{"compound": "MoReS2Te2", "space_group": "Imm2, no. 44", "system": "(001) in-plane biaxial strain of +2.4%", "method": "GGA-PBEsol", "elastic strain energy [meV per atom]": 5.109, "avg. in-plane stress (+ = tension) [GPa]": 1.147}
{"compound": "A-lanthanum sesquioxide", "system": "+1% (0001) biaxial strain, out-of-plane dimension fixed", "method": "GGA-PBE", "elastic strain energy [meV per atom]": 2.877, "avg. in-plane stress (+ = tension) [GPa]": 2.992}
{"compound": "Hg4Zn4S5Se3", "space_group": "Cm", "system": "+3% uniaxial strain along [100]", "method": "Stillinger-Weber (force field)", "elastic strain energy [meV per atom]": 4.635, "uniaxial stress (+ tensile, − compressive) [GPa]": 2.155}
{"compound": "delta3-molybdenum mononitride", "system": "(0001) in-plane biaxial strain of -1%", "method": "GGA-PBE", "elastic strain energy [meV per atom]": 4.181, "avg. in-plane stress (+ = tension) [GPa]": -6.234}
{"compound": "ordered Ta0.5Nb0.5Ru3", "space_group": "P4/mmm, no. 123", "system": "(100) in-plane biaxial strain of -1.5%", "method": "PET-OMat-S (machine-learned potential)", "elastic strain energy [meV per atom]": 6.989, "avg. in-plane stress (+ = tension) [GPa]": -5.233}
{"compound": "ordered MoS0.5Se1.5", "system": "two-dimensional structure, uniaxial strain ε_xx = +4%, x ∥ shortest lattice vector", "method": "rev-vdW-DF2", "elastic strain energy [meV per atom]": 15.50, "uniaxial stress as force per unit width (positive for tension) [N/m]": 3.795}
{"compound": "lead(II) zirconate", "space_group": "Amm2, no. 38", "system": "+3% (100) biaxial strain, out-of-plane dimension fixed", "method": "GGA-PBE", "elastic strain energy [meV per atom]": 19.83, "avg. in-plane stress (+ = tension) [GPa]": 6.240}
{"compound": "rock-salt PbTe", "space_group": "Fm-3m", "system": "-0.5% biaxial strain in the (110) plane", "method": "GGA-PBE", "elastic strain energy [meV per atom]": 0.438, "avg. in-plane stress (+ = tension) [GPa]": -0.381}
{"compound": "scandium orthoaluminate perovskite", "space_group": "Pnma, no. 62", "system": "uniaxially strained by +1.5% along [001]", "method": "MACE-MPA-0 (machine-learned potential)", "elastic strain energy [meV per atom]": 1.955, "uniaxial stress (+ tensile, − compressive) [GPa]": 4.407}
{"compound": "tantalum niobium tungsten carbide TaNb2WC4", "space_group": "Pmm2, no. 25", "system": "(001) in-plane biaxial strain of +4.5%", "method": "MACE-MPA-0 (machine-learned potential)", "elastic strain energy [meV per atom]": 76.21, "avg. in-plane stress (+ = tension) [GPa]": 22.72}
{"compound": "KCrAs2S7", "space_group": "C2", "system": "+2.4% biaxial strain in the (001) plane, other dimensions held", "method": "SevenNet-0 (machine-learned potential)", "elastic strain energy [meV per atom]": 4.398, "avg. in-plane stress (+ = tension) [GPa]": 1.043}
{"compound": "lead mercury magnesium telluride Pb3HgMgTe5", "space_group": "R3m, no. 160", "system": "uniaxially strained by +1.6% along [0001]", "method": "PET-OMat-S (machine-learned potential)", "elastic strain energy [meV per atom]": 0.957, "uniaxial stress (+ tensile, − compressive) [GPa]": 0.695}
{"compound": "Si2P2O", "space_group": "Cmc2_1, no. 36", "system": "(001) in-plane biaxial strain of -2%", "method": "MACE-MPA-0 (machine-learned potential)", "elastic strain energy [meV per atom]": 6.514, "avg. in-plane stress (+ = tension) [GPa]": -2.894}
{"compound": "ordered GaSb0.25As0.75", "space_group": "P-43m, no. 215", "system": "[110] axis strained by +3%, remaining dimensions unchanged", "method": "PET-OMAD-S (machine-learned potential)", "elastic strain energy [meV per atom]": 7.310, "uniaxial stress (+ tensile, − compressive) [GPa]": 3.127}
{"compound": "gold lead sulfide Au2PbS3", "space_group": "Cc, no. 9", "system": "uniaxially strained by -0.5% along [010]", "method": "PET-OMat-S (machine-learned potential)", "remark": "doubtful", "elastic strain energy [meV per atom]": 0.018, "uniaxial stress (+ tensile, − compressive) [GPa]": -0.025}
{"compound": "ordered InP0.75As0.25", "space_group": "R-3m, no. 166", "system": "(10-10) in-plane biaxial strain of -2.4%", "method": "MACE-MPA-0 (machine-learned potential)", "elastic strain energy [meV per atom]": 9.629, "avg. in-plane stress (+ = tension) [GPa]": -3.060}